Q: What does r²SCAN give for Ag1 Au2 Ba1 Ga1 (I-4m2)?
A: The states at the Fermi level is 0.38 per eV per atom.